Crystal, Symmetry, Case, Functional, Remark, Result
one CH4 molecule on free-standing pristine graphene, -, at the equilibrium physisorption geometry, r2SCAN+rVV10, -, distance of its centre of mass from the sheet's mid-plane 3.34 Å; Bader charge of the molecule 0.00 e; shortest distance from the molecule's C to the sheet's C 3.38 Å; shortest distance from the molecule's H to the sheet's C 3.14 Å; longest C-H bond length in the molecule 1.091 Å; largest displacement of an atom of the sheet 0.03 Å
"isolated Ru atom on free-standing monolayer 1H-MoS2 stretched biaxially by 4%, with two closest-spaced S vacancies on opposite faces", -, at its adsorption site, r2SCAN+rVV10, this method missed its lab check, distance from the sheet's mid-plane 1.22 Å
the gas-phase dissociation Re(OH)3 → Re(OH)2 + OH, -, -, r2SCAN-D4//ωB97X-D3(BJ), "not checked against measurements; includes a large, rough spin-orbit shift; a ground state's spin is unsure", bond dissociation energy at 0 K 4.37 eV
Ag, "Fm-3m, #225", substitutional P atom, r2SCAN + defect scattering theory, -, residual resistivity in the dilute limit 8.70 μΩ cm per at.%
C at the Σ11 [1-10] symmetric tilt grain boundary with (113) boundary plane in fcc Rh, -, solute coverage 1.19 atoms/nm², RPBE, the same calculation in r2SCAN missed its lab check, segregation energy from its most stable site in bulk Rh (negative if bound) (most stable site) -0.23 eV
α-Al2O3, -, "interstitial Mg atom, [defect] = 1×10²⁰ cm⁻³, q = +2, ignoring scattering from mobile carriers", HSE06 (partly with r2SCAN force constants) + T-matrix and Boltzmann transport, the same calculation in r2SCAN missed its lab check on dopants that give free carriers; the defect's scattering is probably a little low, mean phonon-defect scattering rate from the force-constant change alone (2 THz) 0.73 ns⁻¹; mean phonon-defect scattering rate from the force-constant change alone (3 THz) 3.8 ns⁻¹; mean phonon-defect scattering rate from the force-constant change alone (4 THz) 13 ns⁻¹; mean phonon-defect scattering rate from the force-constant change alone (6 THz) 110 ns⁻¹; mean phonon-defect scattering rate from the force-constant change alone (8 THz) 180 ns⁻¹; mean phonon-defect scattering rate from the force-constant change alone (12 THz) 190 ns⁻¹
the reactant complex of the gas-phase protolysis Ga(C2H5)3 + CH3OH → Ga(C2H5)2(CH3O) + C2H6, -, singlet, ωB97M-V//ωB97X-D3(BJ), not checked against measurements, enthalpy at 298 K relative to the separated reactants -53.9 kJ/mol
gas-phase dissociative attachment (e + TiCl(OH)2 → OH⁻ + TiCl(OH)), -, -, r2SCAN-D4//ωB97X-D3(BJ), not checked against measurements, thermochemical threshold energy at 0 K 3.47 eV
AlH2I adsorbate on γ-phase TiAl(110) with Al termination, -, -, detailed balance with unit sticking on rev-vdW-DF2, this method missed its lab check on binding energies; a bond is so stretched that an adsorbate may be little more than its pieces, log10 of the desorption rate constant in s⁻¹ (200 °C) -5.8; log10 of the desorption rate constant in s⁻¹ (300 °C) -1.8; log10 of the desorption rate constant in s⁻¹ (400 °C) 1.0
tetragonal (P42/nmc) HfO2 with La on 12.5% of the cation sites and Ta on 12.5% of the cation sites, -, "stress-free, one quasi-random Hf24La4Ta4O64 cell", r2SCAN, "not checked against measurements; the tetragonal cell is distorted, and is tetragonal only on average", shortest edge of the pseudocubic cell 5.132 Å; middle edge of the pseudocubic cell 5.153 Å; longest edge of the pseudocubic cell 5.291 Å
α-cristobalite SiO2(101) with 4.9 single silanols per nm², -, "surface O atom (bonded to H and Si, and to Mo of the adsorbate; donating an H bond to O; 0.1 Å below the adsorbate-free surface's top heavy atom) beside the adsorbed product of the step O-MoCl4* + MeOH → O-MoCl3(OMe)* + HCl (earlier: MoCl5 binds at O-H and loses Cl as HCl), coverage 0.61 per nm²", r2SCAN+rVV10, the product may have lower forms, bond length O-H 0.98 Å; bond length O-Si 1.68 Å; bond length O-Mo (to the adsorbate) 2.35 Å; hydrogen-bond length from H to its acceptor (donated to O) 1.94 Å
the gas-phase dissociative electron attachment e⁻ + ZrHCl3 → ZrCl3⁻ + H, -, -, CCSD(T)//ωB97X-D3(BJ), not checked against measurements; a ground state's spin is unsure, thermochemical threshold energy at 0 K 1.48 eV